Q: What does rev-vdW-DF2 give for NaBiF4 (sodium bismuth fluoride) (space group No. 143)?
A: The magnetic moment is 0.00 μ_B/atom.

Q: What does r2SCAN+rVV10 give for Rb$_{2}$CN$_{2}$ (space group C2/m)?
A: The density ρ is 3.48 g/cc, the E$_{hull}$ (compound itself excluded from the hull) is -308 meV per atom and the cohesive energy E$_{c}$ is 4.40 eV per atom.

Task: estimate the DFT-r2SCAN result for TaCsB$_{2}$O$_{6}$ (space group Cm).
Answer: static dielectric constant κ 19.9

Task: estimate the DFT-r2SCAN result for Nb3Re (space group Fm-3m).
Answer: mean atomic volume 16.9 Å³ per atom

Q: What does DFT-r2SCAN give for ordered Sr$_{0.5}$Ca$_{3.5}$Pd (space group Fm$\bar{3}$m)?
A: The width of the transparency window above the lowest plasmon is 0.00 eV, the width of the photon-energy interval showing hyperbolic behaviour is 0.00 eV, the chroma √(a*² + b*²) is 12, the CIE L* is 88, the a* (CIE 1976 L*a*b*) is -5 and the colour coordinate b* is 10.

Q: What does DFT-PBEsol give for TiMgHo$_{2}$O$_{6}$ (space group P2$_{1}$/m)?
A: The static dielectric constant κ is 32.6.

Task: estimate the r2SCAN+rVV10 result for PbTl$_{2}$Pt$_{3}$ (space group P6/mmm).
Answer: formation enthalpy -0.09 eV per atom

Q: What does r2SCAN+rVV10 give for LiSbTe$_{2}$ (space group R$\bar{3}$m)?
A: The mean atomic volume is 28.2 Å³ per atom.

Q: What does r2SCAN+rVV10 with independent particles and HSE06's gap give for Ag$_{3}$I$_{5}$ (space group C2)?
A: The ion-clamped dielectric constant within the independent-particle approximation (IPA) is 6.25, the spread in the absorption edge across light polarizations is 0.37 eV and the theoretical maximum solar cell efficiency for a film 500 nm thick is 22.5 %.

Task: estimate the PBEsol with the coupling to phonons result for ZrMg$_{2}$Li (space group P4/mmm).
Answer: Sommerfeld constant γ 12.82 mJ/(mol K²)

Q: What does DFT-HSE06 give for AuMgAs (space group Cmcm)?
A: The magnetic moment is 0.00 μ_B/atom.

Q: What does r2SCAN+rVV10 give for NbLi$_{3}$OCl$_{5}$ (space group P2/m) (remark: without LO-TO splitting)?
A: The highest optical phonon frequency at Γ is 427 1/cm.

Q: What does DFT-r2SCAN give for C15 HfZn2 (space group Fd-3m)?
A: The magnetic moment is 0.36 μ_B/atom.

Task: estimate the DFT-r2SCAN result for MoTaRbO$_{6}$ (space group Cc) (remark: without LO-TO splitting).
Answer: highest optical phonon frequency at Γ 957 1/cm

Task: estimate the r2SCAN+rVV10 result for SnZrRb$_{2}$Te$_{4}$ (space group C2/c).
Answer: density ρ 4.61 g/cc and cohesive energy E$_{c}$ 3.58 eV per atom

Task: estimate the a calculation of effective masses (r2SCAN on HSE06's structure, without spin-orbit coupling) result for chalcopyrite AgAlSe2 (space group I-42d).
Answer: average hole effective mass 1.34 m0, electron density-of-states effective mass 0.17 m0, m*$_{e}$ along the lightest axis 0.17 m0, m*$_{e}$ along the heaviest axis 0.18 m0, vertical energy gap from the conduction band edge to the next band up 1.15 eV and DOS effective mass m$_{d}$* for holes 1.89 m0